DFT results

## AlMe3 adsorbed on α-cristobalite SiO2(101) with 4.9 NH2 per nm², coverage 0.61 per nm², intact
RPA@PBEsol//r2SCAN+rVV10 results
remark: not checked against measurements; counts from the monomer, though the vapour can be largely dimers; the surface is metastable, as it has a lower form
adsorption energy (negative if bound): -1.35 eV